According to transition-state theory on r2SCAN+rVV10, one Ar atom in amorphous SiO2 (at one cell's bottleneck, in a ring of 7 Si and 7 O atoms, centred 2.2 Å from the nearest atom of the undisturbed glass, closest contact Ar to O 2.57 Å) (remark: not checked against measurements; a learned potential made the glass; uncertain by an order of magnitude or more) has a cell-specific log10 permeability (mol/(m s Pa), dilute gas, T = 25 °C) of -34.0, a cell-specific log10 permeability (mol/(m s Pa), dilute gas, T = 200 °C) of -26.7, a cell-specific log10 permeability (mol/(m s Pa), dilute gas, T = 400 °C) of -23.0 and a cell-specific log10 permeability (mol/(m s Pa), dilute gas, T = 900 °C) of -19.2.